First-principles data

4H-SiC in #186, F at the C position (FC), 4H polytype, charge +2, spin 1/2, on the quasi-cubic site of C, about Cs symmetry, nucleus: C with 4 Si at 1.87 to 1.89 Å, 4.55 Å from the atom with the most spin, mean of 2 alike
functional: HSE06 hybrid DFT
remark: this charge is never the stable one
¹³C Fermi contact term a: 17.2 MHz
dipolar ¹³C hyperfine coupling constant T (A∥ = a_iso + 2T): 0.54 MHz
atomic spin population (Voronoi partitioning): 0.009 electrons
s-orbital spin population in the atom's PAW sphere: 0.002 electrons
atomic p spin population ρp (PAW sphere): 0.003 electrons

C in #227, substitutional F (FC), charge -1, spin 1, about C3v symmetry, nucleus: C with 4 C at 1.54 to 1.55 Å, 2.51 Å from the atom with the most spin, mean of 3 alike
functional: HSE06 hybrid DFT
¹³C Fermi contact term a: 7.08 MHz
dipolar ¹³C hyperfine coupling constant T (A∥ = a_iso + 2T): -0.73 MHz
atomic spin population (Voronoi partitioning): 0.013 electrons
s-orbital spin population in the atom's PAW sphere: 0.002 electrons
atomic p spin population ρp (PAW sphere): 0.010 electrons